PBEsol predicts that CdO6TeZn2 in R3, #146 has a volume of 12 Å³/atom.
PBEsol predicts that NiTi3VZn in Imm2, #44 (remark: doubtful: the cell and its end members may not have kept one structure) has an energy of mixing from Ti4NiZn and V4NiZn in the P4/mmm structure of 50.13 meV/atom.
PBEsol0 gives Ba2O6PbZr in Fm-3m, #225 (-1% [111] uniaxial strain) a calculated smallest direct gap of 4.644 eV.
r2SCAN gives CaNi4O8 in R-3m, #166 (-1.5% [0001] uniaxial strain) a lowest optical phonon at the zone centre (negative if imaginary) of 148.5 cm⁻¹.